Q: What does r²SCAN give for hexagonal Mg3BN3?
A: The principal component of the electric field gradient at the boron site is -3.79 ×10²¹ V/m², the ηQ(B) is 0.00, the B NQCC (absolute value) is 3.72 MHz and the highest zero-field quadrupole resonance frequency of the B nuclei is 1.86 MHz.